Computed values

Crystal & Case & Functional & Remark & Transition level above valence band of InAs (+1/0) [eV] \\
\hline
F-containing As vacancy near the interface of Al$_{2}$O$_{3}$ on an In-terminated InAs(001) surface & 2.0 Å below interface 1 on the InAs side, top Al$_{2}$O$_{3}$/cation-terminated InAs(001) interface & TASK & one site in one model; a metastable level in HSE06; includes a wider rearrangement of the stack; its depth differs with its charge; the same calculation in HSE06 missed its lab check & 0.15 \\